Simulation summary

Formula & Space group & System & Functional & Remark & Result \\
\hline
Mg$_{2}$Ni$_{3}$Ga & R-3m & - & r²SCAN & - & density of states N(E) averaged over approximately E$_{F}$ ± 0.4 eV 0.516 states/eV per atom \\
Mo$_{4}$S$_{5}$SeTe$_{2}$ & P3m1 & - & PBE+D3(BJ) & - & calculated electronic gap between occupied and empty levels 0.000 eV \\
Si$_{6}$C$_{5}$Ge & P1 & arsenic substituting for germanium, 1 of 4 replaced & MACE-MPA-0 (machine-learned potential) & - & substitution energy -0.87 eV \\
CdSnO3 & Pnma & - & MACE-MPA-0 (machine-learned potential) & - & cell volume per atom 12.5 Å³ per atom \\
Al3In3Ga2P6As2 & P1 & - & r²SCAN & - & mass density 4.080 g cm⁻³; avg. NN distance r$_{NN}$ 2.412 Å; a 7.708 Å; lattice parameter b 7.716 Å; unit-cell parameter c 8.014 Å; average distance from In to its 4 nearest neighbors 2.552 Å \\
Al$_{3}$GaAs$_{4}$ & Cm & - & MACE-MPA-0 (machine-learned potential) & - & cell volume per atom 23.6 Å³ per atom \\
rock-salt PbSe & Fm-3m & (110) surface, 8.7 Å film & GGA-PBE & - & VBM depth below vacuum 4.71 eV \\
(11-20) PbSbAsO$_{6}$ surface & P312 & film 5.2 angstroms in thickness & r²SCAN & doubtful: it includes the strain energy of another functional's geometry & surface energy γ 0.73 J/m2 \\
(100) Hf$_{5}$C$_{2}$N$_{3}$ surface & R-3m & film 11.2 angstroms in thickness & GGA-PBE & - & E$_{vac}$ − E$_{F}$ 4.74 eV \\
(11-20) Sn$_{2}$GeSi surface & R3m & 4.3 Å thick hydrogen-passivated film & GGA-PBE & - & surface formation energy with respect to the bulk and H$_{2}$ molecules 0.325 J/m2 \\
H$_{4}$MgMnO$_{4}$ & - & freestanding sheet & GGA-PBEsol & not the ground state & E$_{vac}$ − E$_{CBM}$ 1.41 eV \\
NbMoCSi & P3m1 & B substituting for C, 25% B & AM05 & doubtful: the average over energy may be far from the value at the Fermi level itself, and can even change the other way & density of states N(E) averaged over approximately E$_{F}$ ± 0.4 eV 0.617 states/eV per atom \\